Calculated properties

| Crystal | Case | Functional | Remark | O 1s BE shift (initial state only) vs. mean O BE of the defect-free film [eV] | Defect-induced initial-state shift in the O 1s binding energy of the same atom [eV] |
|---|---|---|---|---|---|
| amorphous InGaZnO4 | O atom (bonded to 2 In and 1 Ga; 2.23 Å from the defect) at interstitial H (charge +1; as a hydroxyl; nearest metals Ga at 2.4 Å, Ga at 2.7 Å, Zn at 2.7 Å, Ga at 2.8 Å and Ga at 3.2 Å) | DFT-r2SCAN | not checked against measurements; a learned potential made the glass; includes a lasting rearrangement of the glass; without the cell's charged background, about 0.2 eV higher per unit of positive charge; with the core hole its sign may differ | -0.08 | -0.27 |
| amorphous mixed oxide of indium, gallium and zinc in the atomic proportions 3:1:1 | O atom (bonded to 2 In, 1 Ga and 1 Zn; 3.40 Å from the defect) at interstitial H (charge -1; as a hydroxyl; nearest metals Ga at 2.4 Å, Zn at 2.7 Å, Ga at 2.8 Å, Zn at 2.8 Å and Zn at 3.0 Å) | DFT-r2SCAN | not checked against measurements; a learned potential made the glass; it may ionize in a larger cell; metals trap two of the electrons, and in HSE06 such forms are almost never as stable as charge +1; includes a lasting rearrangement of the glass; without the cell's charged background, about 0.2 eV higher per unit of positive charge; with the core hole its sign may differ | -0.28 | -0.16 |
| amorphous mixed oxide of indium, gallium and zinc in the atomic proportions 2:3:1 | O atom (bonded to 1 In and 3 Ga; 3.35 Å from the defect) at interstitial H (charge +1; as a hydroxyl; nearest metals Ga at 2.4 Å, In at 2.4 Å, Zn at 2.5 Å, Ga at 2.6 Å and Ga at 2.9 Å) | DFT-r2SCAN | not checked against measurements; a learned potential made the glass; without the cell's charged background, about 0.2 eV higher per unit of positive charge; with the core hole its sign may differ | 0.73 | 0.10 |
| amorphous mixed oxide of indium, gallium and zinc in the atomic proportions 1:1:4 | O atom (bonded to 1 Ga and 2 Zn; 3.66 Å from the defect) at an O vacancy holding one H (charge +1; as H on metal; the missing O was bonded to 1 Ga and 2 Zn; nearest metals Zn at 1.9 Å, Ga at 1.9 Å, Zn at 2.3 Å, Zn at 3.5 Å and In at 3.6 Å) | DFT-r2SCAN | not checked against measurements; a learned potential made the glass; without the cell's charged background, about 0.2 eV higher per unit of positive charge; with the core hole its sign may differ | -0.29 | 0.09 |